Simulation summary

HSE03 predicts that triclinic InGa$_2$Al$_3$N$_6$ in P1, No. 1 has a theoretical energy band gap of 3.03 eV. PW91 predicts that the (0001) surface of α-quartz SiO2 in P3121 (9.1 Å film) has a theoretical energy band gap of 3.64 eV. In experiments on bulk SiO2 (quartz, P3121), the band gap is 9.0 eV (approximate). DFT-PBEsol gives sphalerite zinc selenide a maximum phonon frequency at Γ (simulation cell) of 215.4 1/cm. PET-OMat-S (machine-learned potential) predicts that monoclinic TiTaAl$_4$ in P2/m, No. 10 has a mean atomic volume of 16.0 Å3/atom. DFT-PBEsol predicts that the (10-10) surface of hexagonal CoPd in P6$_3$/mmc, No. 194 (film thickness 6.9 Å) has a surface energy per unit area of 1.83 J/m2. HSE06@PBE gives a sheet of GaS in P63mc (1 layer) an electron affinity χ of 3.49 eV. LAK predicts that rhombohedral LiBiHfTiO$_6$ in R3, No. 146 (remark: doubtful: it includes the strain energy of another functional's geometry) has a LiBiTi$_2$O$_6$–LiBiHf$_2$O$_6$ mixing energy (R3 endmembers as reference) of 8.776 meV atom⁻¹. DFT-HSE06 predicts that the $\mathrm{Si_{P}}$ defect in orthorhombic HfPN$_3$ in Amm2, No. 38 (site fraction 1/6) (remark: doubtful) has a total magnetization of the cell of 0.005 μB and a largest atomic spin magnetic moment of 0.014 μB. GFN1-xTB (tight binding) gives Al3InAs4 in P-43m a mean atomic volume of 22.6 Å3/atom. DFT-PBE gives the (1 1 0) surface of tetragonal Fe$_2$CoNi in P4/mmm, No. 123 (film thickness 5.1 Å) a density of states within about 0.2 eV of the Fermi energy of 1.127 states/eV per atom, a spin polarisation near the Fermi level of -57.78 % and a largest atomic spin magnetic moment of 2.860 μB. DFT-PBE predicts that orthorhombic NbW$_2$MoSe$_8$ in Pmm2, No. 25 has a density of states within about 0.4 eV of the Fermi energy of 0.265 states/eV per atom. DFT (LDA) gives the $\mathrm{F_{O}}$ defect (site 2 of 6) in monoclinic WMoO$_6$ in Pm, No. 6 (+3% biaxial strain in the (001) plane (indexed on the ordered cell), 1 in 24) (remark: doubtful: it includes the strain energy of another functional's geometry) a substitutional energy of -0.81 eV.